With r²SCAN+rVV10, we obtain for orthorhombic TeO2 [P2_12_12_1] a computed VBM–CBM gap of 3.47 eV. As measured, TeO2 (amorphous) has an optical gap of 3.79 eV (UV optical absorption).